{"compound": "am-SiO2 with a surface concentration of 4.1 Si-CH3 moieties per nm²", "system": "O atom (in a molecule with no bond to the surface; bonded to C and Si; one of 3 alike) of intact adsorbed (3-aminopropyl)triethoxysilane, surface concentration Γ = 0.69 nm⁻²", "method": "r2SCAN ΔSCF on r2SCAN+rVV10 geometries", "remark": "its lab check passed, but had no case like this; one small patch, and a learned potential made the glass", "core-level O 1s binding energy (from the vacuum level of the adsorbate-free surface, calibrated to one measured line) [eV]": 536.94, "core-level O 1s binding-energy shift (relative to the substrate's own line) [eV]": -0.40, "initial-state part of the O 1s shift (relative to the substrate's own line) [eV]": -0.47, "final-state (screening) part of the O 1s shift (relative to the substrate's own line) [eV]": 0.07}